Calculated properties

| Crystal | Space group | Case | Functional | Bulk modulus [GPa] | expt. |
|---|---|---|---|---|---|
| CaNbO2S | P4/mmm | on the lattice of SrNbO2S | PBE | 112 | - |
| Cd7SeTe6 | R-3m | - | PET-OMAD-S (machine-learned potential) | 54 | - |
| BiRuO3 | No. 161 | - | PET-OMat-S (machine-learned potential) | 144 | - |
| Hg5S3Se2 | No. 119 | - | Stillinger-Weber (force field) | 61 | - |
| Ga3Al3PAs5 | P3m1 | on the lattice of In3Al3PAs5 | LDA | 45 | - |
| bcc Tl | - | - | vdW-DF-cx | 36 | Tl (P63/mmc): bulk modulus 35.9 GPa (298 K, isothermal) |
| SrCo2 | Fd-3m | - | PBEsol | 81 | - |
| B2 CsCl | - | - | r2SCAN+D3(BJ) | 20 | bulk modulus 18.27 GPa (cesium chloride, single crystal, from stiffness constants) |
| rhombohedral perovskite KNbO3 | - | pressure: 2 GPa | PBEsol | 150 | KNbO3 (perovskite, Amm2) at ambient pressure: bulk modulus 138 GPa |
| CoCuIr4O8 | No. 216 | - | MACE-MPA-0 (machine-learned potential) | 146 | - |
| rock-salt LuS | Fm-3m | - | SevenNet-l3i5 (machine-learned potential) | 99 | - |
| Fe5Co6Pt | No. 47 | - | EAM (force field) | 206 | - |